Calculated properties

transition-state theory on HSE06-D3(BJ)//r2SCAN+rVV10 gives the reaction Zn(C2H5)2(g) → ZnC2H5* + C2H5* (dissociative adsorption) at the two atoms of one dimer (bare As and bare As) on clean InAs(001)-β2(2×4) (top dimer, 2.96 nm² surface cell) (remark: r2SCAN+rVV10 missed its lab check on barriers; a lower path may exist) a log10 of the rate constant in s⁻¹ from the adsorbed state at 400 °C of 1.4, a log10 of the rate constant in s⁻¹ from the adsorbed state at 550 °C of 3.5 and a log10 of the rate constant in s⁻¹ from the adsorbed state at 700 °C of 4.9.

DD-PBE0 on HSE06 geometries gives a Zn atom occupying an Al lattice site neighboring a Zn atom occupying an Al lattice site in 2H-AlN (charge +1, spin 3/2, about Cs symmetry, nucleus: Zn with 4 N at 1.93 to 2.17 Å, part of the defect, 2.17 Å from the atom with the most spin, mean of 2 alike) a ⁶⁷Zn electric quadrupole coupling e²qQ/h of 39.4 MHz and a Voronoi spin population of the atom of 0.089 electrons.

HISS predicts that F on O's site in amorphous In-Ga-Zn oxide (In:Ga:Zn = 2:1:2) (mean over sites) (remark: a learned potential made the glass; not checked against measurements; a lower hop is often missed; one hop doesn't show how mobile it is) has a lowest Em for one F hop, q = +1 of 1.59 eV.

r2SCAN gives Au migration by the interstitial mechanism in ZrB2 in P6/mmm a Bader charge on Au at the saddle point of -1.31 e, a μ(Au) at the transition state of 0 Bohr magnetons, a V_rel (saddle point) of 32.1 Å³, a minimum Au-B distance at the transition state of 1.86 angstrom and a minimum Au-Zr distance at the transition state of 2.40 angstrom.

PBEsol (partly with r2SCAN force constants) + T-matrix and Boltzmann transport gives a Cr atom occupying a B lattice site in c-BP (q = -1, n_def = 1 × 10²⁰ cm⁻³, no scattering by free carriers) (remark: the same calculation in r2SCAN missed its lab check on dopants that give free carriers; from a small supercell, whose images affect the defect strongly) a lattice thermal conductivity κL at 200 K of 270 W/m-K, a lattice thermal conductivity κL at 400 K of 125 W/m-K and a lattice thermal conductivity κL at 600 K of 88.1 W/m-K.

HSE06 gives interstitial O in amorphous Ga-Zn oxide (Ga:Zn = 1:1) (remark: a learned potential made the glass; not checked against measurements; a lower hop is often missed) a standard deviation over sites of the lowest single-hop barrier (charge -2, the spare oxide ion moves on) of 0.37 eV.

HSE06 on r2SCAN geometries gives a Ga atom (bonded to 5 O; 3.54 Å from the defect) at interstitial H (charge +1; as a hydroxyl; nearest metals Ga at 2.4 Å, Ga at 2.4 Å, Ga at 2.8 Å, Zn at 2.9 Å and Ga at 3.0 Å) in amorphous Ga-Zn oxide (Ga:Zn = 5:1) (remark: such values missed their lab check; a learned potential made the glass) a ⁷¹Ga quadrupolar coupling constant C_Q of -16.6 MHz.

r2SCAN+rVV10 predicts that the short-circuited TaN(111)/Pca2_1-Hf0.5Zr0.5O2(001)/TaN(111) heterostructure with each electrode terminated by its Ta plane (8 cation planes thick, ordered alloy, rock-salt TaN strained to fit the film, abrupt single-domain model, polarization counted from cubic fluorite, with 1/2 O removed for each outermost cation at its top interface, polarized toward the top interface, at the interface that the polarization points away from) (remark: not checked against measurements; an electrode reconstructed) has a 2D density of Hf(film)···Ta(electrode) close contacts of 13.9 per nm², a length of the shortest contact between hafnium in the film and tantalum in the electrode of 2.93 angstrom and a mean separation of film Hf and electrode Ta atoms in contact across the interface of 3.52 angstrom.

r2SCAN predicts that a freestanding 1.45 nm (010) film of PtSi in Pnma (8-atomic-layer film with current flowing along [100] at 300 K) (remark: not checked against measurements) has a conductance per unit width in the ballistic limit of 8.07 G₀/nm, a ballistic Landauer conductance per cross-sectional area G/A of 0.433 ×10¹⁵ S/m², a ballistic conductance per unit area relative to bulk of 0.948 and a σ/σ_bulk in the constant relaxation time approximation with τ = τ_bulk of 0.597.

PBEsol ΔSCF on r2SCAN+rVV10 geometries predicts that an F atom (in ClF; bonded to Cl) of reacted ClF3 (split into ClF2 (on Ru) and F (on Ru)) on Ru(0001), with a full layer of H in fcc hollows (coverage 0.99 per nm²) (remark: not checked against measurements; other products may be lower) has a ΔEB(F 1s) + Φ(adsorbate-free surface), relative to the average over 3 F bonded to Cl in gaseous ClF3 of -4.86 eV.

r2SCAN molecular dynamics gives the oxygen recoil atom in InGaZnO4 (layered, Ga/Zn-ordered structure, axes b < a < c, bonded to 2 Ga and 2 Zn, 182-atom cell at 0 K, kicked about 3° off the line of one of its bonds, towards that neighbour, 3° from pointing at a bonded neighbour, 82° from the c axis, on a line that passes 0.1 Å from the Ga atom 1.9 Å ahead, one trajectory after a recoil of 35.7 eV) a final N_vac(Ga) of 0.00, a final N_vac(In) of 0.00, a final N_vac(O) of 1, a final N_vac(Zn) of 0.00, a number of displaced atoms remaining (interstitial, off-site or antisite) of 2 and a number of same-species replacements of 0.00.

HSE06-D3(BJ)//r2SCAN+rVV10 with a ωB97M-V cluster correction predicts that the etch step (*Ge)SiI3 + HF(g) → *GeH + SiI3F(g) (HF breaking the last Si-Ge back bond) on H-terminated Ge(111) (one H per surface Ge atom) (1.25 nm² surface cell) (remark: r2SCAN+rVV10 missed its lab check on barriers; a lower path may exist) has a forward barrier from the adsorbed state of 2.19 eV, an energy of the transition state with respect to the infinitely separated reactants of 2.00 eV and an E(TS) − E(adsorbed products) of 2.87 eV.

r2SCAN predicts that an O atom (bonded to 1 In and 2 Ga; 2.96 Å from the defect) at interstitial H (charge -1; as a hydroxyl; nearest metals Ga at 2.5 Å, In at 2.7 Å, In at 2.8 Å, In at 3.2 Å and Ga at 3.2 Å) in amorphous In-Ga-Zn-O (In:Ga:Zn = 1:4:1) (remark: not checked against measurements; a learned potential made the glass; metals trap two of the electrons, and in HSE06 such forms are almost never as stable as charge +1; without the cell's charged background, about 0.2 eV higher per unit of positive charge; with the core hole its sign may differ) has an O 1s binding energy shift in the initial-state approximation, relative to the O mean in the pristine film of 0.23 eV and an initial-state oxygen 1s core-electron binding energy minus that of the same atom without the defect of 0.04 eV.

RPBE on rescaled rev-vdW-DF2 geometries predicts that a layer of atomic O on the Mo/Si-terminated tetragonal MoSi2(110) surface (9.3 at./nm² of O) (remark: the same calculation in rev-vdW-DF2 missed its lab check on pure metals) has an average adsorption energy per O atom relative to H2O(g) − H2(g), negative if exothermic of -0.39 eV.

r2SCAN+rVV10 gives a surface Cl atom (bonded to Al of the adsorbate; 3.0 Å above the adsorbate-free surface's top heavy atom) beside reacted AlMe2(OiPr) (split into C4H10AlClO (with Cl from the slab, with no bond to the surface) and CH3 (on Si)) on Cl-terminated Si(111) (one Cl per top-layer Si atom) (adsorbed at a surface density of 0.87 × 10¹⁴ per cm²) (remark: other products may be lower) a Cl–Al bond length to the adsorbate of 2.11 angstrom.

ωB97M-V//ωB97X-D3(BJ) gives gas-phase ligand exchange between PtCl2(CO)2 and Ga(CH3)3 to form Pt(CH3)Cl(CO)2 and Ga(CH3)2Cl (remark: not checked against measurements) a singlet TS enthalpy relative to isolated reactants (T = 298 K) of 29.4 kJ mol⁻¹.

TASK gives an O vacancy near the interface of amorphous HfO2 on monolayer WS2 (1.6 Å from interface 2 in a-HfO2, coordinated by 3 Hf) (remark: one site in one model; shallow levels aren't counted; the defect moves or rebonds away from this site; a lower structure may be missing) an energetically favored charge state across the whole bandgap of monolayer (ML) WS2 of 2 e.

optB88-vdW//rev-vdW-DF2 predicts that AlH3(N(CH3)3) adsorbed on Al-terminated RuAl(100) precovered with 2.5 (EtCp) per nm² (surface cell area 1.61 nm²) (remark: the same calculation in rev-vdW-DF2 missed its lab check on clean surfaces; the layer rearranges into a higher form than its reference, and a lower one may exist; the search may have missed a lower arrangement of the layer) has a surface binding energy of the adsorbate, Eb (negative if bound) of -1.50 eV.

LAK + Landauer transport gives the bcc W Σ5 (210)[001] symmetrical tilt grain boundary containing C (interstitial solute, N/A = 1.11 nm⁻²) (remark: the same calculation in r2SCAN missed its lab check on pure metals' clean boundaries; may not be converged) an excess specific resistance relative to the clean boundary of 0.18 fΩ m², a specific resistance (resistance × area) of 1.77 fΩ m², an average reflection probability R of 57.0 % and a Landauer conductance per unit area of 0.3214 ×10¹⁵ S/m².

optB88-vdW//rev-vdW-DF2 gives the reaction AlH3(N(CH3)3)* → AlH3* + N(CH3)3* on Al-terminated Al3Ta(110) precovered with 7.2 Cl per nm² (surface cell area 1.4 nm²) (remark: the same calculation in rev-vdW-DF2 missed its lab check on clean surfaces' barriers; the layer has a lower arrangement that the search missed; the surface itself rearranges; may include a further rebuilding of the surface; further bonds break past the saddle) an apparent activation energy relative to the gas-phase reactant of -0.34 eV and an ETS(covered) − ETS(clean), both relative to the gas phase of 0.64 eV.

HSE06 on r2SCAN geometries predicts that an O atom (bonded to 3 Ga; 3.85 Å from the defect) at interstitial H (charge -1; as a hydroxyl; nearest metals Ga at 2.3 Å, Ga at 2.6 Å, In at 2.7 Å, Ga at 2.8 Å and Ga at 3.1 Å) in a-InGaO (In:Ga = 1:5) (remark: such values missed their lab check; a learned potential made the glass; metals trap two of the electrons, and in HSE06 such forms are almost never as stable as charge +1) has a ¹⁷O NMR quadrupolar coupling parameter C_Q of 5.00 MHz.

r2SCAN on HSE06 geometries predicts that As on Ge's site next to a vacancy of Ge in rutile GeO2 in P42/mnm (charge -2, spin 1/2, about C1 symmetry, nucleus: O with 2 Ge at 1.77 Å, 2.78 Å from the atom with the most spin) (remark: in a test radical the isotropic part was over 25% off the all-electron value) has an a_iso(¹⁷O) of -8.31 MHz and an A_dip(¹⁷O) (A∥ = A_iso + 2A_dip) of -5.19 MHz.

r2SCAN+rVV10 gives β-Si3N4(10-10) with 4.5 NH2 and 4.5 NH per nm², after replacing 0.8 NH2 per nm² by Cl (1.32 nm² cell) a broken backbonds per supercell of 0.

B3LYP-D4/C-PCM predicts that the fifth transition state in the aqueous cleavage of the Si-O bond of SiF3-OGa(OH)2(H2O) (a cluster model of a silicate of Ga) by HF2⁻ (3 further explicit waters, etchant at 1 mol/L, associative path; at this point: Si-O breaks) has an interatomic distance r(Si-O) for the bond to the departing group of 2.999 angstrom and a magnitude of the imaginary vibrational frequency of 32 1/cm.